According to PBEsol on HSE06 geometries, the O-Ga pair (O_As–Ga_As) in GaAs (gallium(III) arsenide) (charge 0, spin 1/2, about C1 symmetry, nucleus: As with 4 Ga at 2.45 to 2.50 Å, 4.04 Å from the atom with the most spin) has a C_Q(⁷⁵As) of 17.3 MHz and a ∫(ρ↑ − ρ↓) dV over the atom's Voronoi cell of 0.059 electrons.